Calculated properties

A surface Zr atom (bonded to 7 O and H; 1.2 Å below the adsorbate-free surface's top heavy atom) beside intact adsorbed SiH2(NHtBu)2 on (-111)-oriented monoclinic ZrO2 after surface hydroxylation (4.5 × 10¹⁴ OH/cm² in bridging sites) (adsorbed at a surface density of 0.75 × 10¹⁴ per cm²) was studied in r2SCAN ΔSCF on r2SCAN+rVV10 geometries (remark: its lab check passed, but had no case like this; its calibration, in a metal, may not carry over; a bond of the surface opens; less sure for a transition metal in a compound), where its Zr 3d5/2 binding energy (referenced to the vacuum level of the adsorbate-free surface, calibrated to one measured line) equals 186.44 eV.